Simulation summary

crystal; symmetry; case; theory; remark; result
(benzene)(1,3-cyclohexadiene)ruthenium adsorbed on bare RuO2(110); -; coverage 0.85 per nm², reacted: 1 of its C on 1 O, rearranged, and in the adsorbate 1 C-H bond opened and 1 Ru-H bond formed; vdW-DF2; "the same calculation in r2SCAN+rVV10 missed its lab check; other products may be lower"; reactive adsorption energy from the gas (negative if exothermic) -1.69 eV
amorphous In-Ga-Zn oxide (In:Ga:Zn = 3:2:1); -; "O atom (bonded to 1 In, 1 Ga and 1 Zn; 3.61 Å from the defect) at interstitial H (charge +1; as a hydroxyl; nearest metals Zn at 2.4 Å, Ga at 2.5 Å, In at 2.6 Å, In at 2.9 Å and Ga at 3.0 Å)"; HSE06 on r2SCAN geometries; "such values missed their lab check; a learned potential made the glass"; quadrupole coupling C_Q of ¹⁷O 4.68 MHz
an antiparallel bilayer of SnS2 midway between AbC AcB and AbC BaC stacking; -; sites lettered from the bottom, anions in capitals, doped by two symmetric gates, carriers at 300 K, atoms held fixed; DFT (LDA); not checked against measurements; "electronic free energy relative to AbC AcB stacking with 3×10¹³ holes per cm² 22.39 meV per unit cell; electronic free energy relative to AbC AcB stacking with 1×10¹³ holes per cm² 22.30 meV per unit cell; electronic free energy relative to AbC AcB stacking with 0.3×10¹³ holes per cm² 22.19 meV per unit cell; electronic free energy relative to AbC AcB stacking with no carriers 22.14 meV per unit cell; electronic free energy relative to AbC AcB stacking with 0.3×10¹³ electrons per cm² 21.75 meV per unit cell; electronic free energy relative to AbC AcB stacking with 1×10¹³ electrons per cm² 20.94 meV per unit cell"
amorphous In-Ga-Zn-O (In:Ga:Zn = 4:2:3); -; "O atom (neighbours Ga at 1.93 Å (which has 5 O), Zn at 1.98 Å (4 O), In at 2.20 Å (6 O), In at 2.26 Å (5 O); 2.48 Å from the defect) at an O vacancy holding one H (charge +1; as H on metal; the missing O was bonded to 3 In and 1 Zn; nearest metals In at 2.1 Å, In at 2.3 Å, Zn at 2.3 Å, In at 2.4 Å and Zn at 3.2 Å)"; DFT-r2SCAN; "not checked against measurements; a learned potential made the glass; without the cell's charged background, about 0.2 eV higher per unit of positive charge; with the core hole its sign may differ"; "initial-state O 1s binding-energy shift (relative to its element's mean in the defect-free film) 0.09 eV; initial-state O 1s binding-energy shift (relative to the same atom without the defect) 0.51 eV"
gaseous PH2F⁻; -; doublet, anion of: fluorophosphine; ωB97X-D3(BJ); the ion is at best metastable; "harmonic wavenumber (mode 1 of 6 in ascending order) 208 cm-1; harmonic wavenumber (mode 2 of 6 in ascending order) 511 cm-1; harmonic wavenumber (mode 3 of 6 in ascending order) 619 cm-1; harmonic wavenumber (mode 4 of 6 in ascending order) 1084 cm-1; harmonic wavenumber (mode 5 of 6 in ascending order) 2383 cm-1; harmonic wavenumber (mode 6 of 6 in ascending order) 2397 cm-1"
tetragonal MoSi2; I4/mmm, no. 139; freestanding 1.81 nm (110) film, 8-atomic-layer slab, ordered F adsorption on the top side at 5.6 × 10¹⁴ atoms/cm², conduction along [1-1-1] at 300 K, site-projected within atomic spheres; DFT-r2SCAN; -; "share of the ballistic conductance (layer 6 from the top, Mo/Si) 4.9 %; share of the ballistic conductance (layer 7 from the top, Mo/Si) 6.1 %; share of the ballistic conductance (layer 8 from the top, Mo/Si) 30.9 %"
reactant complex of the gas-phase protolysis Ir(acac)(cod) + N2H4 → Ir(NH2NH)(cod) + Hacac; -; "singlet; Hacac: acetylacetone (enol), acac: acetylacetonate, cod: 1,5-cyclooctadiene"; ωB97M-V//ωB97X-D3(BJ); not checked against measurements; enthalpy at 298 K relative to the separated reactants -20.8 kJ/mol
β-ZrF4 (-111) facet; -; reaction Zr* + 4 F* + Hhfac(g) → Zr vacancy + ZrF3(hfac)(g) + HF(g) at a top Zr atom (originally bonded to 6 F), A = 1.80 nm² per surface cell; HSE06-D3(BJ)//r2SCAN+rVV10; r2SCAN+rVV10 missed its lab check on which materials etch; overall reaction energy per atom removed 2.35 eV
fluorite-type CoSi2; -; cobalt-vacancy-assisted migration of cobalt-site indium, path: the lowest for long-range travel; DFT-r2SCAN; not checked against measurements; "lowest principal value of the saddle's elastic dipole less the ground state's orientation average (positive if it expands the crystal) 2.4 eV; middle principal value of the saddle's elastic dipole less the ground state's orientation average (positive if it expands the crystal) 6.4 eV; highest principal value of the saddle's elastic dipole less the ground state's orientation average (positive if it expands the crystal) 11.7 eV"
bare Pt(111); -; reaction Mo(MeCp)(CO)2(NO) → Mo(MeCp)(CO)(NO)* + CO* (Mo(MeCp)(CO)2(NO) = dicarbonyl(methylcyclopentadienyl)(nitrosyl)molybdenum), 1.07 nm² cell; RPBE//r2SCAN+rVV10; "not checked against measurements; its electronic state is in doubt"; reaction energy (from the separated reactants to the adsorbed products, with the surface annealed) -1.52 eV
pristine Ru(0001); -; "reaction [C6H15O3Si]* + HfCl4 → Cl* + [C6H15O3Si]HfCl3* at a full inhibitor layer of trimethoxy(propyl)silane (bound by Si(nPr)(OMe)3 → SiC6H15O3* + ½ H2; 1.9 per nm²), 1.57 nm² periodic slab, gas held at 10 Pa"; transition-state theory on rev-vdW-DF2//r2SCAN+rVV10; "not checked against measurements; from a constrained structure, not a true saddle; with estimated vibrations"; log10 of the rate constant of the reaction from the adsorbed state in s⁻¹ (250 °C) 7.4
Ni substituting for Al at the coincidence interface of NiAl(110) with bcc Ta(110); -; 1 antisite per 0.70 nm², 2:3 surface-cell coincidence, twist 0°, Ta strain 0.1% and 0.1%; DFT-r2SCAN; "not checked against measurements; an idealized interface, with no sites tried inside the Ta; the conductor would break within itself first"; free-surface segregation energy from a substitutional site in bulk NiAl (negative if bound) (antisite atom on the Ta fracture surface) 1.21 eV